DFT results

According to r²SCAN, As$_\text{i}$ migration in carbon (Fd-3m) (path: the lowest for long-range travel, charge -1) (remark: a change of spin could lower the barrier) has a migration barrier of 8.08 eV. According to DD-r2SCAN, Sc on Al's site next to a vacancy of Al in wurtzite AlN (P63mc) (net spin 3 μB at charge 0 and 2 μB at charge -1) (remark: the spin is unsure; such values missed their lab check) has an emission width at 0 K (electron capture at charge 0) of 0.50 eV and an emission width at 0 K (hole capture at charge -1) of 0.40 eV. At the r2SCAN with semicore states level, a Ga atom (bonded to 4 O at 1.80 to 1.89 Å) in amorphous Ga-Zn-O with Ga:Zn = 1:1 (defect-free, quenched sample 8) (remark: such values missed their lab check; a learned potential made the glass) shows a quadrupole coupling C_Q of ⁷¹Ga of -18.1 MHz. At the DD-RSH-CAM level, the point defect Ti$_\text{Ge}$ in germanium-I shows a displacement of the Ti atom from the lattice site (charge 0) of 0.23 Å and a displacement of the Ti atom from the lattice site (charge -1) of 0.21 Å. According to r²SCAN, the Li$_\text{i}$-Mg$_\text{Hf}$ complex in monoclinic hafnium(IV) oxide (P2$_{1}$/c) (in its lowest form at each charge) (remark: not checked against measurements) has a relaxation volume (charge -1, Fermi level at the valence band top) of 2.9 Å³, a relaxation volume (charge -1, Fermi level at the conduction band bottom) of 2.0 Å³, a slope of the formation energy with tensile biaxial strain in the (001) plane (charge -1, Fermi level at the valence band top) of -16 meV/% and a slope of the formation energy with tensile strain under uniaxial stress along [100] (charge -1, Fermi level at the valence band top) of -66 meV/%. According to B3LYP-D4/C-PCM with no outer waters, [Ba(NO$_{3}$)(OH)(H$_{2}$O)$_{7}$]⁰(aq) (roughly tricapped trigonal prismatic, singlet, ligand bound by 1 O; ligand, in any protonation state: nitrate) has a bond length from Ba to the ligand's O of 2.773 Å, a shortest bond length from Ba to water of 2.774 Å, a longest bond length from Ba to water of 2.994 Å and a bond length from Ba to hydroxide of 3.325 Å. At the rev-vdW-DF2 with HSE06 band edges level, the point defect Ba$_\text{Sb}$ in orthorhombic diantimony triselenide (on the 4c site with 6 Se neighbours at a mean 2.95 Å, with the pure elements as reservoirs) (remark: not checked against measurements) shows a formation energy with Fermi level in mid gap of -3.42 eV and a most stable charge with Fermi level in mid gap of -1 e. At the r²SCAN level, an In atom (neighbours O at 2.08, 2.09, 2.14 and 2.19 Å; H at 1.83 Å; nearest metal In at 3.29 Å; 1.83 Å from the defect) at two interstitial H from a split H2 (charge 0; as one H on metal and a hydroxyl; the metals nearest to either H are In at 1.8 Å, Ga at 2.6 Å, In at 2.7 Å, In at 2.7 Å and In at 2.8 Å) in amorphous In-Ga-O with In:Ga = 2:1 (remark: such values missed their lab check, which had only other elements; a learned potential made the glass) shows a quadrupole coupling C_Q of ¹¹⁵In of 247 MHz and a field-gradient asymmetry η of 0.44.